Simulation summary

crystal  symmetry  case  method  result
Hf1 O1 Zr1  P3m1, #156  -  HSE06  density of states within about 0.4 eV of the Fermi energy 0.211 states/eV per atom; VRH shear modulus G 114.5 GPa; Young's modulus (Voigt–Reuss–Hill average) 284.2 GPa; stiffness matrix element C11 340.0 GPa; stiffness matrix element C12 101.3 GPa; stiffness matrix element C13 110.7 GPa
C2 Cr3 Hf4 N5  R3m, #160  -  r2SCAN  density of states within about 0.4 eV of the Fermi energy 0.310 states/eV per atom; near-EF spin polarization 27.56 %; largest single-site spin moment (m_max) 2.580 μB
ordered In1.5Al1.5NAs2  P3m1, #156  V_Al[0] center (site 1 of 3), 36-site supercell  PBEsol  density of states within about 0.4 eV of the Fermi energy 0.239 states/eV per atom
C3 Nb2 Ta1  C2/m, #12  V_Nb[0] center (site 1 of 3), 36-site supercell  HSE06  density of states within about 0.4 eV of the Fermi energy 0.247 states/eV per atom
La1 P2 Y1  R-3m, #166  V_Y[0] center, 28-site supercell  SG4  density of states within about 0.4 eV of the Fermi energy 0.462 states/eV per atom
In6 Pd4 Sr1  I-42m, #121  -  r2SCAN  density of states within about 0.4 eV of the Fermi energy 0.423 states/eV per atom
Ra2ScWO6  Fm-3m  Nb substituting for W, 1 in 4  r2SCAN  density of states within about 0.4 eV of the Fermi energy 0.258 states/eV per atom
Au3 Cu1  C2/m, #12  Hg_Au center (site 2 of 3), 1-in-24 replacement  r2SCAN  density of states within about 0.4 eV of the Fermi energy 0.292 states/eV per atom
BaYAu2  P4/mmm  Cu substituting for Au, 1 in 16  HSE06  density of states within about 0.4 eV of the Fermi energy 0.668 states/eV per atom
Au1 Bi2 Cu5 Sn4  P3m1, #156  Ag_Bi center (next to 6 Cu), 1-in-6 replacement  r²SCAN+SOC  density of states within about 0.4 eV of the Fermi energy 0.342 states/eV per atom
Sc8C2TeSeS2  C2/m  -  PBEsol  density of states within about 0.4 eV of the Fermi energy 0.594 states/eV per atom; mixing energy relative to Sc4CSeS and Sc4CTeS in the Imma structure -2.537 meV atom⁻¹
Cu4 Li3  C2/m, #12  -  SG4  density of states within about 0.4 eV of the Fermi energy 0.301 states/eV per atom
Ag2 Ba8 Pt1 Rh1  P2/m, #10  V_Ag[0] center, 24-site supercell  r2SCAN  density of states within about 0.4 eV of the Fermi energy 0.677 states/eV per atom
Pd6 Sb3 Y2  P-62m, #189  -  r²SCAN+SOC  density of states within about 0.4 eV of the Fermi energy 0.414 states/eV per atom
SrAu3Si2  C2/m  -  PBEsol  density of states within about 0.4 eV of the Fermi energy 0.374 states/eV per atom; VRH shear modulus G 30.14 GPa; Young's modulus (Voigt–Reuss–Hill average) 81.67 GPa; νH 0.355; longitudinal sound speed in the polycrystalline material 3.590 km s⁻¹; vt (polycrystal) 1.702 km s⁻¹
Ag1 Ni2 Ti2  P4/mbm, #127  -  GAM  density of states within about 0.4 eV of the Fermi energy 1.057 states/eV per atom
La2ScAg  P4mm  -  r²SCAN+SOC  density of states within about 0.4 eV of the Fermi energy 1.335 states/eV per atom
Mg2Ir5CoB2  P4/mbm  neutral Ir vacancy (4-fold site), 40-atom cell  PBEsol  density of states within about 0.4 eV of the Fermi energy 0.561 states/eV per atom; near-EF spin polarization -23.80 %; total magnetization of the cell 8.963 μB; largest single-site spin moment (m_max) 1.774 μB
Au1 Ca1 Zn3  C2/c, #15  -  LDA  density of states within about 0.4 eV of the Fermi energy 0.436 states/eV per atom
Au12 Bi1 In3  Amm2, #38  V_In[0] center (site 2 of 2), 32-site supercell  PBEsol  density of states within about 0.4 eV of the Fermi energy 0.298 states/eV per atom
C1 La5 Pb3  P63/mcm, #193  -  HSE06  density of states within about 0.4 eV of the Fermi energy 0.616 states/eV per atom
Ge2 Sb1 Zr5  Fmmm, #69  Zr_i[0] center, 32-site supercell  HSE12  density of states within about 0.4 eV of the Fermi energy 0.503 states/eV per atom
Ge1 Nb3 Ru3 Si2  P-62m, #189  -  AM05  density of states within about 0.4 eV of the Fermi energy 0.724 states/eV per atom
Co4 Ni1 Si10  I4/mmm, #139  -  rev-vdW-DF2  density of states within about 0.4 eV of the Fermi energy 0.296 states/eV per atom